Simulation summary

PBEsol run on stannite copper manganese tin sulfide, +1.5% biaxial strain in the (110) plane finished: lowest optical phonon at the zone centre (negative if imaginary) = 73.00 cm⁻¹
WC run on Pb2Zn2S3Te [P3m1] finished: calculated smallest direct gap = 0.968 eV
PBEsol run on ScPt2Ni [P4/mmm] finished: lowest optical phonon at the zone centre (negative if imaginary) = 114.4 cm⁻¹
r2SCAN run on halite (sodium chloride), +2.4% biaxial strain in the (110) plane, other dimensions held finished: energy relative to the unstrained cell = 4.193 meV/atom, mean in-plane stress, positive in tension = 1.452 GPa